Relaxed structures from a DFT study of interstitial Co in Ga3AlAs4 (P-43m)

They can include metastable forms and reference structures, such as a clean host or a free molecule. Learned potentials proposed many of the starting structures, and made any amorphous part.

A periodic cell (Al6As24CoGa18, charge +3, atomic moments summing to 3.3 μB), relaxed in r2SCAN:
49
Lattice="-5.6712 -5.6712 5.6712 -5.6712 5.6712 5.6712 -5.6712 0 -11.3425" pbc="T T T"
As -7.151 1.38 -7.079
Ga -8.528 -2.851 -5.793
Al -5.638 0.037 -5.725
Ga -8.545 2.832 -5.686
As -9.945 -4.251 -4.255
As -7.088 -1.442 -4.258
As -9.963 1.414 -4.284
As -4.276 1.39 -4.235
Ga -8.519 0.093 -2.854
Ga -11.362 2.827 -2.86
Ga -11.493 -2.852 -2.844
Co -8.514 -2.827 -2.837
Ga -2.819 -0.019 -2.847
Ga -5.678 2.831 -2.837
As -12.763 1.387 -1.46
As -9.954 -1.439 -1.439
As -4.229 -1.41 -1.406
As -7.075 1.412 -1.415
As -9.954 4.214 -1.413
Al -11.396 0.04 0.033
Al -5.668 -0.014 -0.002
Ga -8.489 2.832 -0.012
Ga -8.51 -2.854 0.087
As -12.757 -1.453 1.39
As -7.077 -1.421 1.413
As -1.435 -1.423 1.42
As -9.882 1.383 1.385
As -4.269 1.41 1.41
As -7.095 4.25 1.402
Ga -5.684 -2.869 2.815
Ga -14.194 -0.106 2.823
Ga -8.493 -0.023 2.836
Ga -2.87 -0.025 2.811
Ga -11.213 2.826 2.812
Ga -5.684 2.82 2.82
As -7.103 -4.246 4.244
As -9.928 -1.423 4.226
As -4.295 -1.422 4.227
As -12.759 1.416 4.23
As -7.092 1.41 4.236
As -4.269 4.248 4.243
Al -5.698 -0.014 5.649
Al -5.743 5.617 5.614
Ga -8.542 -2.864 5.657
Al -11.29 -0.054 5.704
Ga -8.492 2.808 5.654
As -7.133 -1.414 7.052
As -9.927 1.422 7.072
Ga -8.542 -0.023 8.491

A periodic cell (Al6As24CoGa18, charge +1, atomic moments summing to 1.9 μB), relaxed in r2SCAN:
49
Lattice="-5.6712 -5.6712 5.6712 -5.6712 5.6712 5.6712 -5.6712 0 -11.3425" pbc="T T T"
As -7.089 1.418 -7.085
Ga -8.57 -2.784 -5.729
Al -5.67 0.01 -5.67
Ga -8.523 2.844 -5.688
As -9.929 -4.256 -4.255
As -12.76 -1.412 -4.251
As -7.086 -1.425 -4.258
As -9.926 1.419 -4.258
As -4.251 1.417 -4.254
As -12.756 4.252 -4.247
Ga -11.355 -2.831 -2.835
Ga -5.607 -2.783 -2.782
Ga -8.505 0.01 -2.844
Ga -2.819 0.011 -2.842
Ga -11.341 2.834 -2.838
As -9.895 -1.441 -1.451
As -4.216 -1.39 -1.387
As -12.763 1.408 -1.405
As -7.083 1.417 -1.427
As -9.946 4.234 -1.394
Al -11.292 -0.05 -0.052
Ga -8.505 -2.837 -0.001
Al -5.675 0.009 0.006
Ga -8.494 2.836 -0.007
As -12.753 -1.408 1.409
As -7.093 -1.415 1.408
Co -12.75 1.424 1.409
As -9.932 1.41 1.409
As -4.251 1.419 1.413
As -7.089 4.254 1.413
Ga -11.324 -2.827 2.845
Ga -5.686 -2.846 2.82
Ga -8.519 -0.024 2.845
Ga -2.829 0.011 2.824
Ga -5.68 2.823 2.822
Ga -14.224 -0.049 2.879
As -4.287 -1.387 4.22
As -12.749 1.414 4.248
As -7.098 1.414 4.241
As -4.272 4.239 4.245
As -7.078 -4.255 4.259
As -9.915 -1.431 4.267
Ga -8.494 -2.845 5.677
Al -11.326 -0.017 5.668
Al -5.687 0.012 5.673
Ga -8.49 2.82 5.682
Al -5.668 5.653 5.662
As -9.924 1.415 7.09
Ga -8.531 -0.023 8.515

A periodic cell (Al6As24CoGa18, charge -1), relaxed in r2SCAN with forces of up to 0.11 eV/Å left:
49
Lattice="-5.6712 -5.6712 5.6712 -5.6712 5.6712 5.6712 -5.6712 0 -11.3425" pbc="T T T"
As -9.878 -1.448 -7.076
As -7.082 1.399 -7.11
Al -11.315 -0.029 -5.673
Al -5.652 0.013 -5.685
Ga -8.518 2.78 -5.685
Ga -8.469 -2.839 -5.622
As -10.043 -4.236 -4.227
As -7.061 -1.374 -4.245
As -9.948 1.405 -4.234
Ga -2.853 0 -2.857
Ga -11.333 -2.776 -2.777
Ga -8.506 0.006 -2.826
Ga -11.341 2.864 -2.81
As -12.743 1.357 -1.474
As -7.076 -4.241 -1.383
As -15.558 -1.396 -1.409
As -9.915 -1.375 -1.365
As -4.256 -1.419 -1.427
As -7.08 1.428 -1.418
As -9.887 4.27 -1.421
Ga -8.492 -2.82 0.018
Al -11.361 0.035 0.044
Al -5.665 0.002 -0.006
Ga -8.49 2.84 0.005
Co -13.737 0.564 0.55
As -9.935 -4.229 1.413
As -12.768 -1.472 1.375
As -7.066 -1.404 1.435
As -9.897 1.424 1.426
As -4.251 1.409 1.41
As -7.08 4.262 1.417
Ga -5.652 -2.836 2.844
Ga -14.164 0.049 2.838
Ga -8.479 0.021 2.843
Ga -2.823 -0.022 2.815
Ga -11.352 2.824 2.822
Ga -5.648 2.851 2.845
Ga -11.332 -2.796 2.857
As -7.085 -4.276 4.224
As -9.901 -1.394 4.267
As -7.056 1.411 4.266
Ga -8.492 -2.865 5.653
Al -11.34 0.01 5.677
Ga -8.504 2.827 5.654
As -7.078 -1.445 7.059
As -9.929 1.424 7.072
As -7.083 4.239 7.062
Ga -8.495 -0.011 8.45
Al -11.335 0.002 11.334

A periodic cell (Al6As24CoGa18, atomic moments summing to 2.4 μB), relaxed in r2SCAN:
49
Lattice="-5.6712 -5.6712 5.6712 -5.6712 5.6712 5.6712 -5.6712 0 -11.3425" pbc="T T T"
As -7.083 -1.413 -9.922
As -7.082 1.416 -7.087
Ga -8.569 -2.792 -5.741
Al -5.671 -0.002 -5.67
Ga -8.515 2.824 -5.676
As -9.921 -4.261 -4.263
As -12.757 -1.409 -4.254
As -7.085 -1.437 -4.26
As -4.248 1.41 -4.258
As -9.931 1.412 -4.249
Ga -11.343 -2.844 -2.846
Ga -5.601 -2.789 -2.778
Ga -8.504 -0.001 -2.841
Ga -2.809 0.019 -2.835
Ga -11.358 2.814 -2.832
Ga -5.664 2.824 -2.834
As -9.902 -1.455 -1.444
As -4.217 -1.356 -1.376
As -12.768 1.397 -1.408
As -7.093 1.417 -1.419
As -9.952 4.203 -1.387
Ga -8.5 -2.857 -0.012
Al -11.302 -0.04 -0.043
Al -5.675 0.021 0.017
Ga -8.502 2.822 0.016
As -12.754 -1.422 1.41
As -7.092 -1.418 1.402
Co -12.757 1.42 1.414
As -9.935 1.401 1.418
As -4.251 1.434 1.413
As -7.085 4.266 1.413
Ga -5.675 -2.818 2.82
Ga -8.511 -0.027 2.844
Ga -2.829 0.023 2.813
Ga -5.679 2.841 2.827
Ga -14.229 -0.05 2.883
As -4.288 -1.355 4.211
As -12.744 1.405 4.244
As -7.104 1.424 4.244
As -7.066 -4.241 4.252
As -9.917 -1.434 4.256
As -4.267 4.239 4.255
Ga -8.494 -2.831 5.672
Al -11.318 -0.015 5.668
Al -5.694 0.021 5.667
Ga -8.496 2.849 5.677
Al -5.67 5.656 5.658
As -9.922 1.427 7.085
Ga -8.533 -0.024 8.506

A periodic cell (Al6As24CoGa18, charge +2, atomic moments summing to 2.7 μB), relaxed in r2SCAN:
49
Lattice="-5.6712 -5.6712 5.6712 -5.6712 5.6712 5.6712 -5.6712 0 -11.3425" pbc="T T T"
As -7.134 1.391 -7.077
Ga -8.515 -2.841 -5.769
Al -5.643 0.023 -5.715
Ga -8.543 2.832 -5.681
As -9.958 -4.268 -4.272
As -7.08 -1.438 -4.277
As -9.954 1.408 -4.28
As -4.275 1.4 -4.242
Ga -11.467 -2.872 -2.874
Ga -2.825 -0.014 -2.85
Ga -11.36 2.824 -2.862
Co -8.548 -2.838 -2.81
Ga -8.521 0.06 -2.85
Ga -5.682 2.835 -2.835
As -12.77 1.39 -1.455
As -9.962 -1.415 -1.416
As -4.235 -1.415 -1.417
As -7.076 1.405 -1.426
As -9.951 4.213 -1.414
Al -11.408 0.021 0.033
Al -5.667 -0.013 -0.012
Ga -8.491 2.823 -0.02
Ga -8.493 -2.863 0.073
As -12.776 -1.446 1.407
As -7.081 -1.411 1.413
As -1.428 -1.42 1.417
As -9.898 1.385 1.384
As -4.268 1.405 1.405
As -7.096 4.248 1.397
Ga -5.684 -2.86 2.816
Ga -14.2 -0.081 2.839
Ga -8.5 -0.013 2.835
Ga -2.863 -0.015 2.816
Ga -11.241 2.829 2.81
Ga -5.682 2.819 2.815
As -7.102 -4.249 4.241
As -9.923 -1.428 4.23
As -4.288 -1.422 4.23
As -12.744 1.405 4.247
As -7.092 1.411 4.237
As -4.267 4.239 4.234
Al -5.729 5.619 5.607
Ga -8.534 -2.858 5.659
Al -11.287 -0.05 5.698
Al -5.694 -0.012 5.652
Ga -8.494 2.823 5.654
As -7.128 -1.413 7.06
As -9.924 1.426 7.073
Ga -8.542 -0.017 8.488

A periodic cell (Al6As24CoGa18, charge +4, atomic moments summing to 3.9 μB), relaxed in r2SCAN:
49
Lattice="-5.6712 -5.6712 5.6712 -5.6712 5.6712 5.6712 -5.6712 0 -11.3425" pbc="T T T"
As -7.074 1.381 -7.108
As -9.913 4.249 -7.077
Ga -8.506 -2.724 -5.675
Al -5.672 0.008 -5.652
Ga -8.503 2.733 -5.677
As -9.914 -4.274 -4.254
As -7.064 -1.419 -4.231
As -9.934 1.386 -4.237
Ga -11.265 2.921 -2.916
Ga -11.411 -2.758 -2.764
Ga -8.478 0.008 -2.832
Ga -2.86 -0.01 -2.829
Ga -5.555 2.763 -2.758
As -9.872 -1.433 -1.432
As -4.26 -1.41 -1.415
As -12.767 1.405 -1.417
As -7.09 1.433 -1.424
As -9.938 4.236 -1.376
Ga -8.475 -2.841 0.009
Co -14.171 0.04 -0.002
Al -11.239 -0.013 0.006
Al -5.671 0.006 -0.003
Al -0.1 -0.014 -0.012
Ga -8.488 2.822 0.012
As -9.904 -4.251 1.391
As -12.769 -1.423 1.406
As -7.079 -1.41 1.41
As -1.468 -1.434 1.431
As -9.906 1.427 1.439
As -4.244 1.432 1.415
As -7.101 4.282 1.417
Ga -5.691 -2.831 2.822
Ga -8.478 -0.01 2.826
Ga -2.863 0.008 2.829
Ga -11.319 2.837 2.842
Ga -5.774 2.763 2.751
Ga -14.158 -0.018 2.947
As -7.099 -4.245 4.225
As -4.278 -1.417 4.229
As -9.906 -1.39 4.254
As -12.725 1.433 4.257
As -7.101 1.422 4.275
Ga -8.515 -2.85 5.65
Al -11.34 -0.017 5.67
Al -5.667 0.01 5.653
Ga -8.532 2.831 5.654
As -7.073 -1.434 7.046
As -9.955 1.435 7.08
Ga -8.52 -0.016 8.391

A periodic cell (Al6As24CoGa18, atomic moments summing to 1.1 μB), relaxed in r2SCAN with forces of up to 0.33 eV/Å left:
49
Lattice="-5.6712 -5.6712 5.6712 -5.6712 5.6712 5.6712 -5.6712 0 -11.3425" pbc="T T T"
As -7.098 1.401 -7.131
Ga -8.497 -2.841 -5.744
Al -5.64 0.033 -5.712
Ga -8.497 2.831 -5.719
As -7.061 -1.418 -4.374
As -9.9 -4.233 -4.269
As -9.932 1.431 -4.303
Ga -11.382 -2.838 -2.869
Ga -2.819 -0.009 -2.853
Ga -8.521 0.074 -2.881
Ga -11.34 2.831 -2.864
Co -7.92 -2.205 -2.278
As -12.753 1.4 -1.465
As -10.014 -1.414 -1.43
As -4.232 -1.421 -1.429
As -7.08 1.43 -1.442
As -9.926 4.246 -1.445
Ga -8.499 -2.846 0.014
Al -16.99 0.009 -0.02
Al -11.344 0.028 -0.004
Al -5.669 -0.005 -0.029
Ga -8.495 2.845 -0.027
As -9.91 -4.256 1.41
As -12.754 -1.426 1.375
As -7.075 -1.418 1.403
As -9.898 1.416 1.393
As -4.25 1.415 1.384
As -7.074 4.252 1.394
Ga -11.342 -2.827 2.807
Ga -5.664 -2.832 2.81
Ga -14.174 -0.037 2.8
Ga -8.494 -0.004 2.819
Ga -2.838 -0.012 2.796
Ga -11.289 2.822 2.808
Ga -5.663 2.829 2.81
As -7.071 -4.257 4.227
As -9.918 -1.421 4.226
As -4.258 -1.417 4.217
As -12.729 1.322 4.243
As -7.079 1.418 4.231
Ga -8.504 -2.849 5.628
Al -5.669 -0.01 5.64
Al -11.296 -0.009 5.681
Ga -8.481 2.839 5.654
As -7.097 -1.426 7.036
As -9.903 1.43 7.072
As -7.068 4.262 7.062
Ga -8.496 -0.016 8.468
As -9.919 -1.416 9.892

A periodic cell (Al6As24CoGa18, atomic moments summing to 1.1 μB), relaxed in r2SCAN with forces of up to 0.23 eV/Å left:
49
Lattice="-5.6712 -5.6712 5.6712 -5.6712 5.6712 5.6712 -5.6712 0 -11.3425" pbc="T T T"
As -7.068 -1.391 -9.913
As -7.076 1.467 -7.114
Ga -8.504 -2.8 -5.702
Al -5.671 0.032 -5.704
Ga -8.462 2.897 -5.672
Al -11.357 -5.649 -5.649
As -9.909 -4.223 -4.269
As -12.71 -1.387 -4.274
As -7.079 -1.386 -4.282
As -9.903 1.468 -4.279
Ga -5.667 -2.811 -2.866
Ga -14.107 0.019 -2.872
Ga -8.494 0.036 -2.866
Ga -2.856 0.026 -2.867
Ga -11.31 -2.808 -2.848
Ga -11.318 2.858 -2.842
As -4.256 -1.392 -1.453
As -7.083 -4.22 -1.447
As -9.909 -1.372 -1.437
As -12.731 1.449 -1.426
As -7.078 1.455 -1.447
As -9.912 4.294 -1.438
Ga -8.5 -2.805 -0.035
Al -11.311 0.045 -0.012
Al -5.652 0.041 -0.042
Ga -8.486 2.883 -0.026
As -9.921 -4.224 1.372
As -12.727 -1.363 1.407
As -7.088 -1.366 1.37
As -9.896 1.463 1.397
As -4.231 1.453 1.373
As -7.066 4.305 1.393
Ga -11.327 -2.818 2.8
Ga -5.651 -2.725 2.753
Ga -14.167 0.036 2.815
Ga -8.5 0.032 2.818
Ga -2.818 0.055 2.811
Ga -5.662 2.845 2.786
As -9.921 -1.396 4.211
As -4.233 -1.347 4.23
As -7.072 1.449 4.217
As -4.263 4.249 4.235
As -7.158 -4.261 4.275
Al -11.33 0.029 5.614
Al -5.65 0.058 5.647
Ga -8.447 2.919 5.622
Ga -8.49 -2.758 5.661
As -9.851 1.434 6.951
Co -10.66 0.833 9.147

A periodic cell (Al6As24CoGa18, charge -1), relaxed in r2SCAN with forces of up to 0.23 eV/Å left:
49
Lattice="-5.6712 -5.6712 5.6712 -5.6712 5.6712 5.6712 -5.6712 0 -11.3425" pbc="T T T"
Ga -8.483 -0.01 -8.5
As -9.911 -1.397 -7.061
As -7.059 1.418 -7.085
Ga -8.5 -2.815 -5.667
Al -11.322 0.021 -5.65
Al -5.65 -0.005 -5.668
Ga -8.479 2.83 -5.66
As -9.89 -4.255 -4.251
As -12.74 -1.425 -4.264
As -7.08 -1.412 -4.265
As -9.895 1.425 -4.228
As -4.232 1.391 -4.25
As -12.715 4.265 -4.248
Ga -11.332 -2.845 -2.859
Ga -14.099 -0.017 -2.779
Ga -8.472 -0.001 -2.818
Ga -2.779 -0.006 -2.831
Ga -5.65 2.801 -2.825
Ga -11.306 2.857 -2.823
As -4.257 -1.424 -1.474
As -7.043 -4.216 -1.39
As -15.569 -1.419 -1.398
As -9.936 -1.416 -1.446
As -12.718 1.441 -1.388
As -7.034 1.374 -1.386
As -9.888 4.253 -1.398
Ga -8.537 -2.828 -0.008
Al -16.983 0.016 0.004
Al -11.315 -0.01 0.012
Ga -8.467 2.804 -0.002
Al -5.611 -0.066 0.051
Co -5.211 -2.506 0.508
As -12.731 -1.429 1.427
As -7.15 -1.412 1.388
As -9.887 1.389 1.418
As -4.22 1.416 1.43
As -7.059 4.234 1.41
Ga -5.618 -2.812 2.827
Ga -11.318 2.831 2.795
Ga -5.638 2.832 2.84
Ga -14.133 0.007 2.857
Ga -8.468 0.01 2.888
As -7.046 -4.236 4.245
As -9.92 -1.427 4.256
As -7.069 1.454 4.29
Ga -8.496 -2.843 5.664
Al -11.314 0.003 5.684
Ga -8.514 2.862 5.727
As -9.869 1.294 7.128

A periodic cell (Al6As24CoGa18, charge -1), relaxed in r2SCAN with forces of up to 0.10 eV/Å left:
49
Lattice="-5.6712 -5.6712 5.6712 -5.6712 5.6712 5.6712 -5.6712 0 -11.3425" pbc="T T T"
Ga -8.471 0.007 -8.496
As -7.065 1.464 -7.101
Al -11.349 -5.661 -5.662
Ga -8.533 -2.818 -5.689
Al -5.687 0.039 -5.665
Ga -8.515 2.861 -5.704
As -9.938 -4.225 -4.256
As -7.119 -1.39 -4.266
As -9.931 1.437 -4.305
As -4.253 1.417 -4.237
As -12.735 4.246 -4.236
Ga -11.343 -2.755 -2.865
Ga -5.665 -2.789 -2.873
Ga -8.509 0.042 -2.867
Ga -2.842 -0.002 -2.818
Ga -11.305 2.809 -2.804
As -9.936 -1.452 -1.356
As -4.252 -1.415 -1.399
As -12.798 1.434 -1.428
As -6.975 1.448 -1.436
As -9.944 4.311 -1.419
Co -9.046 0.641 -0.657
Ga -8.493 -2.871 0.007
Al -11.355 0.045 -0.03
Al -5.664 0.013 0.009
Ga -8.521 2.862 -0.04
As -12.779 -1.371 1.375
As -7.119 -1.385 1.403
As -4.243 1.406 1.44
As -7.117 4.247 1.407
As -9.948 1.364 1.46
Ga -11.352 -2.767 2.779
Ga -5.693 -2.808 2.821
Ga -14.187 0.025 2.827
Ga -5.674 2.848 2.821
Ga -8.51 0.006 2.871
As -4.261 -1.39 4.243
As -12.735 1.429 4.223
As -7.082 -4.251 4.261
As -9.928 -1.422 4.271
As -7.083 1.442 4.255
Ga -8.52 -2.85 5.676
Al -11.364 -0.006 5.658
Al -5.676 0.026 5.653
Ga -8.499 2.847 5.681
As -7.114 -1.375 7.064
As -9.955 1.434 7.064
Ga -8.54 0.04 8.486
As -9.942 -1.385 9.903

A periodic cell (Al6As24CoGa18, charge -1), relaxed in r2SCAN with forces of up to 0.13 eV/Å left:
49
Lattice="-5.6712 -5.6712 5.6712 -5.6712 5.6712 5.6712 -5.6712 0 -11.3425" pbc="T T T"
As -7.087 1.393 -7.13
Ga -8.494 -2.851 -5.736
Al -5.656 0.017 -5.681
Ga -8.497 2.806 -5.706
As -7.074 -1.438 -4.356
As -9.908 -4.245 -4.283
As -9.885 1.376 -4.262
As -12.725 4.256 -4.262
Ga -11.372 -2.842 -2.884
Ga -2.809 0.015 -2.869
Ga -11.322 2.798 -2.861
Ga -5.654 -2.791 -2.825
Ga -8.453 0.002 -2.812
Co -7.948 -2.264 -2.308
As -12.75 1.38 -1.459
As -10.001 -1.436 -1.447
As -4.196 -1.405 -1.434
As -7.064 1.467 -1.428
As -9.943 4.242 -1.436
Al -5.699 -0.038 -0.063
Ga -8.476 -2.794 -0.024
Al -11.307 0.017 -0.011
Ga -8.508 2.853 -0.012
As -9.891 -4.237 1.376
As -12.752 -1.423 1.36
As -7.083 -1.402 1.43
As -9.923 1.441 1.422
As -4.266 1.389 1.363
As -7.068 4.273 1.383
Ga -11.33 -2.823 2.786
Ga -5.666 -2.822 2.819
Ga -14.192 -0.041 2.789
Ga -8.499 0.02 2.832
Ga -2.839 -0.006 2.796
Ga -5.662 2.827 2.79
As -7.077 -4.248 4.232
As -9.936 -1.399 4.222
As -4.251 -1.415 4.221
As -12.769 1.35 4.206
As -7.062 1.427 4.247
As -4.252 4.236 4.221
Ga -8.533 -2.844 5.623
Al -11.329 0.041 5.648
Al -5.653 -0.007 5.654
Ga -8.466 2.854 5.661
As -7.108 -1.426 7.026
As -9.91 1.44 7.067
Ga -8.506 -0.019 8.468
Al -11.326 0.001 11.314

A periodic cell (Al6As24CoGa18, charge +2, atomic moments summing to 2.5 μB), relaxed in r2SCAN with forces of up to 0.10 eV/Å left:
49
Lattice="-5.6712 -5.6712 5.6712 -5.6712 5.6712 5.6712 -5.6712 0 -11.3425" pbc="T T T"
As -7.108 1.394 -7.119
Ga -8.537 -2.87 -5.771
Al -5.614 0.051 -5.737
Ga -8.507 2.841 -5.735
As -7.091 -1.431 -4.361
As -9.916 -4.246 -4.278
As -9.953 1.445 -4.317
As -4.262 1.395 -4.226
Ga -11.412 -2.869 -2.904
Ga -8.52 0.146 -2.882
Ga -11.362 2.843 -2.868
Ga -2.788 -0.008 -2.843
Co -7.949 -2.281 -2.311
As -10.006 -1.431 -1.457
As -12.751 1.399 -1.471
As -4.215 -1.405 -1.416
As -7.067 1.434 -1.428
As -9.929 4.235 -1.447
Al -5.65 0.008 -0.018
Al -11.373 0.051 0.021
Ga -8.482 2.87 -0.031
Ga -8.51 -2.849 0.116
As -12.757 -1.443 1.371
As -7.056 -1.404 1.407
As -9.86 1.397 1.371
As -4.245 1.418 1.394
As -7.07 4.264 1.392
Ga -11.344 -2.808 2.82
Ga -5.659 -2.85 2.814
Ga -14.202 -0.054 2.77
Ga -8.476 -0.005 2.838
Ga -2.841 -0.02 2.792
Ga -11.179 2.83 2.797
Ga -5.655 2.832 2.807
As -7.077 -4.241 4.232
As -9.916 -1.409 4.223
As -4.26 -1.416 4.211
As -12.756 1.342 4.215
As -7.068 1.422 4.227
Ga -8.514 -2.849 5.639
Al -5.676 -0.019 5.634
Al -11.262 -0.009 5.708
Ga -8.467 2.824 5.654
As -7.104 -1.422 7.038
As -9.889 1.439 7.08
As -7.076 4.266 7.059
Ga -8.505 -0.027 8.472
As -9.927 -1.41 9.893
Al -11.34 0.001 11.308

A periodic cell (Al6As24CoGa18, charge +1, atomic moments summing to 1.9 μB), relaxed in r2SCAN with forces of up to 0.33 eV/Å left:
49
Lattice="-5.6712 -5.6712 5.6712 -5.6712 5.6712 5.6712 -5.6712 0 -11.3425" pbc="T T T"
As -7.114 1.391 -7.07
Co -7.02 -1.388 -7.005
Ga -8.567 -2.891 -5.594
Al -5.627 0.065 -5.581
Ga -8.533 2.829 -5.647
As -9.934 1.384 -4.258
As -9.965 -4.288 -4.203
As -7.095 -1.418 -4.233
Ga -11.344 2.765 -2.869
Ga -11.37 -2.843 -2.818
Ga -8.537 -0.009 -2.805
Ga -2.849 -0.03 -2.801
Ga -5.702 2.83 -2.795
As -7.117 -4.266 -1.401
As -9.948 -1.439 -1.396
As -4.282 -1.431 -1.392
As -12.792 1.388 -1.388
As -7.123 1.41 -1.393
As -9.97 4.241 -1.386
Ga -8.511 -2.832 0.018
Al -11.354 -0.018 0.032
Al -5.709 -0.018 0.012
Al -0.023 -0.007 0.014
Ga -8.546 2.81 0.037
As -12.782 -1.432 1.442
As -7.102 -1.425 1.449
As -1.454 -1.424 1.43
As -9.945 1.389 1.448
As -4.316 1.432 1.417
As -7.121 4.24 1.433
As -9.905 -4.224 1.48
Ga -5.704 -2.868 2.848
Ga -2.931 0.02 2.808
Ga -14.2 -0.019 2.864
Ga -8.532 -0.026 2.866
Ga -11.353 2.804 2.854
Ga -5.718 2.828 2.865
As -7.119 -4.268 4.281
As -9.957 -1.427 4.284
As -4.291 -1.444 4.285
As -7.12 1.399 4.278
As -4.285 4.234 4.279
Ga -8.534 -2.842 5.688
Al -11.378 -0.015 5.691
Al -5.715 -0.016 5.695
Ga -8.553 2.805 5.688
As -7.125 -1.428 7.118
As -9.962 1.4 7.104
Ga -8.56 -0.016 8.518

A periodic cell (Al6As24CoGa18, atomic moments summing to 1.1 μB), relaxed in r2SCAN with forces of up to 0.20 eV/Å left:
49
Lattice="-5.6712 -5.6712 5.6712 -5.6712 5.6712 5.6712 -5.6712 0 -11.3425" pbc="T T T"
As -9.906 -1.408 -7.082
As -7.097 1.421 -7.121
Ga -8.492 -2.819 -5.681
Al -5.682 0.018 -5.694
Ga -8.508 2.834 -5.699
As -9.944 -4.223 -4.286
As -7.079 -1.405 -4.264
As -9.927 1.425 -4.273
As -12.736 4.252 -4.242
Ga -11.361 -2.815 -2.853
Ga -8.508 0.007 -2.857
Ga -2.823 0.032 -2.907
Ga -5.68 -2.832 -2.846
Ga -11.328 2.832 -2.836
As -9.946 -1.39 -1.44
As -4.16 -1.372 -1.385
As -12.763 1.43 -1.43
As -7.109 1.442 -1.446
As -9.933 4.261 -1.419
Co -6.124 -2.404 -0.498
Ga -8.541 -2.82 -0.06
Al -5.702 0.024 -0.053
Al -11.355 0.022 -0.014
Ga -8.5 2.855 -0.015
As -9.942 -4.229 1.392
As -12.762 -1.413 1.384
As -9.926 1.434 1.403
As -4.27 1.41 1.394
As -7.069 4.246 1.407
As -7.061 -1.42 1.464
Ga -11.356 -2.817 2.823
Ga -14.247 -0.026 2.752
Ga -8.534 0.021 2.834
Ga -2.846 -0.002 2.807
Ga -5.655 2.83 2.83
Ga -5.664 -2.842 2.882
As -9.924 -1.422 4.244
As -12.812 1.31 4.226
As -7.072 1.408 4.239
As -7.098 -4.276 4.257
Ga -8.516 -2.849 5.661
Al -11.334 -0.003 5.662
Al -5.668 -0.003 5.664
Ga -8.459 2.828 5.677
Al -5.674 5.662 5.662
As -7.099 -1.413 7.065
As -9.937 1.439 7.077
Ga -8.51 0.007 8.489
As -9.921 -1.411 9.916

A periodic cell (Al6As24CoGa18, atomic moments summing to 1.1 μB), relaxed in r2SCAN with forces of up to 0.14 eV/Å left:
49
Lattice="-5.6712 -5.6712 5.6712 -5.6712 5.6712 5.6712 -5.6712 0 -11.3425" pbc="T T T"
As -7.108 1.426 -7.081
Ga -8.454 -2.847 -5.712
Al -5.671 0.014 -5.674
Ga -8.534 2.857 -5.685
Co -10.607 -2.163 -4.996
As -9.931 -4.347 -4.251
As -7.081 -1.405 -4.263
As -9.944 1.441 -4.27
Ga -8.53 0.006 -2.858
Ga -5.696 2.841 -2.86
Ga -11.344 2.866 -2.86
Ga -11.372 -2.845 -2.801
Ga -5.668 -2.812 -2.842
Ga -2.843 0.015 -2.847
As -7.083 -4.219 -1.411
As -9.944 -1.4 -1.415
As -4.266 -1.39 -1.424
As -12.747 1.427 -1.447
As -7.113 1.429 -1.438
As -9.935 4.273 -1.426
Ga -8.527 -2.814 -0.009
Al -11.358 0.014 0.003
Al -5.701 0.013 -0.019
Ga -8.528 2.844 -0.015
As -9.931 -4.237 1.408
As -12.78 -1.405 1.404
As -7.119 -1.397 1.395
As -1.443 -1.416 1.399
As -9.942 1.433 1.41
As -4.284 1.424 1.395
As -7.11 4.264 1.399
Ga -5.697 -2.82 2.789
Ga -8.533 0.009 2.823
Ga -2.825 0.04 2.808
Ga -5.693 2.843 2.812
Ga -14.147 0.014 2.869
As -7.093 -4.232 4.241
As -9.961 -1.407 4.227
As -4.292 -1.371 4.168
As -7.125 1.44 4.23
As -4.278 4.258 4.23
Ga -8.557 -2.833 5.637
Al -5.718 0.05 5.643
Al -5.7 5.656 5.649
Al -11.358 0.005 5.661
Ga -8.535 2.848 5.655
As -7.17 -1.4 7.059
As -9.943 1.422 7.067
Ga -8.531 0.034 8.514

A periodic cell (Al6As24CoGa18, charge -1), relaxed in r2SCAN with forces of up to 0.17 eV/Å left:
49
Lattice="-5.6712 -5.6712 5.6712 -5.6712 5.6712 5.6712 -5.6712 0 -11.3425" pbc="T T T"
Ga -8.506 -0.01 -8.438
As -7.115 1.443 -7.049
Ga -8.571 2.852 -5.651
Ga -8.557 -2.844 -5.647
Al -5.718 -0.008 -5.644
As -9.958 -4.255 -4.208
As -12.775 -1.405 -4.226
As -7.136 -1.43 -4.233
As -9.962 1.418 -4.231
As -4.29 1.388 -4.235
Ga -5.714 2.837 -2.858
Ga -5.726 -2.866 -2.809
Ga -11.361 -2.813 -2.807
Ga -8.528 0.009 -2.796
Ga -2.868 0.004 -2.773
Ga -11.404 2.824 -2.834
As -9.954 -1.415 -1.377
As -4.318 -1.429 -1.399
As -12.804 1.413 -1.395
As -7.111 1.455 -1.374
As -10.009 4.254 -1.424
Ga -8.539 -2.867 0.02
Al -11.392 -0.006 0.022
Al -5.717 -0.006 0.026
Al -0.05 0.02 0.036
Ga -8.608 2.844 0.011
Co -5.242 3.235 0.499
As -12.822 -1.416 1.42
As -7.136 -1.433 1.433
As -1.465 -1.421 1.428
As -9.976 1.395 1.44
As -7.216 4.253 1.41
As -4.278 1.306 1.467
Ga -5.684 2.865 2.839
Ga -5.714 -2.841 2.856
Ga -14.21 -0.011 2.875
Ga -8.516 0.008 2.866
As -9.993 -1.417 4.206
As -7.142 -4.223 4.304
As -4.301 -1.419 4.285
As -12.778 1.375 4.304
As -7.107 1.442 4.266
As -4.308 4.273 4.299
Ga -8.572 -2.808 5.743
Al -11.351 -0.055 5.738
Al -5.706 0.015 5.693
Ga -8.562 2.833 5.684
As -9.96 1.424 7.118
Ga -8.557 -0.012 8.525
